Computed values

Crystal & Space group & Case & Functional & Remark & Result \\
\hline
WMo2VS8 & Pm & - & PBE+D3(BJ) & - & electronic DOS in a window of about ±0.4 eV centered on the Fermi energy 0.396 states/eV per atom \\
CSi5 & Amm2, orthorhombic & - & r2SCAN meta-GGA & - & electronic DOS in a window of about ±0.4 eV centered on the Fermi energy 0.075 states/eV per atom \\
Zr2Hf5C7 & I4/mmm, tetragonal & -3% biaxial strain in (001), no Poisson relaxation & GGA-PBEsol & - & electronic DOS in a window of about ±0.4 eV centered on the Fermi energy 0.147 states/eV per atom; energy relative to the unstrained structure 49.34 meV per atom; average in-plane stress (σxx + σyy)/2 (tensile > 0) -22.96 GPa \\
PbSi5C3Ge3 & P3m1 & at 4 GPa & r2SCAN meta-GGA & doubtful & electronic DOS in a window of about ±0.4 eV centered on the Fermi energy 0.260 states/eV per atom \\